| compound | space group | theory | remark | ΔEf [eV per atom] |
|---|---|---|---|---|
| SnBiSbTe4 | R3m, rhombohedral | r2SCAN+rVV10 | doubtful: it includes the strain energy of another functional's geometry | -0.2 |